Simulation summary

1. indium gallium zinc oxide (InGaZnO4) in P2/m, N–Zn defect pair (NO–ZnGa), Ga and Zn ordered in rows, charge +3, spin 1/2, on the O site with 1 Ga and 3 In at a mean 2.15 Å, about C1 symmetry, nucleus: O with 1 N at 1.35 Å and 3 Zn at 2.07 to 2.19 Å, 1.35 Å from the atom with the most spin: HSE06 Np↑ − Np↓ in the atom's PAW sphere 0.087 electrons